r²SCAN on r²SCAN+rVV10 geometries run on unsupported (101) nanosheet comprising 6 cationic layers of t-HfO₂ (P42/nmc), indexed on a 3.6 × 3.6 × 5.2 Å cell, with 2 H2O taken up on each face, doped with 2 N for O and 1 O vacancy per 45 Å² cell, dopants in the middle layers (remark: not checked against measurements) finished: solution energy (taking up NH3 and giving off H2O) = 2.565 eV per N
r²SCAN on r²SCAN+rVV10 geometries run on freestanding (1̄11)-oriented monoclinic Hf₀.₅Zr₀.₅O₂ (P21/c) thin film with a thickness of 6 cation layers, Hf and Zr in alternate planes, bare, doped with 1 N for O and 1 F for O per 44 Å² cell, dopants in the outermost cation layer (remark: not checked against measurements) finished: solution energy (taking up HF and NH3 and giving off H2O) = 0.997 eV per N, change on doping in the vacuum-level step (face near the dopants minus far face) = -0.37 eV
PBEsol on r²SCAN+rVV10 geometries run on a free-standing (001) film of 6 cation layers cut from polar orthorhombic (Pca21) ZrO2, polar axis c, 1×2 cell, with 2 × (OH⁻ added on the positive face and H⁺ added on the negative face), doped with 1 N for O and 1 F for O per 53 Å² cell, dopants in the middle layers (remark: not checked against measurements) finished: solution energy (taking up HF and NH3 and giving off H2O) = 1.551 eV per N
r²SCAN+rVV10 run on a free-standing (110) film of 6 cation layers cut from rutile (P42/mnm) TiO2, 2×1 cell, bare, doped with 1 N for O and 1 F for O per 38 Å² cell, dopants in the second cation layer (remark: not checked against measurements) finished: solution energy (taking up HF and NH3 and giving off H2O) = 1.603 eV per N, change on doping in the vacuum-level step (face near the dopants minus far face) = 0.00 eV